Crystal  Functional  Remark  Reaction energy (each species adsorbed separately) [eV]
loss of one O atom from adsorbed RuO(CH$_{2}$CHCHCH$_{2}$) to the Ru(10-15) surface, leaving Ru(CH$_{2}$CHCHCH$_{2}$)* and O*  rev-vdW-DF2  this method puts whole depositions too far uphill; a bond is so stretched that an adsorbate may be little more than its pieces  -0.50
cyclo[C(CCH)CHCH(O)CHCHCH]* + O* → cyclo[C(CC)CHCH(O)CHCHCH]* + OH* on Mo(111)  rev-vdW-DF2  not checked against measurements  0.07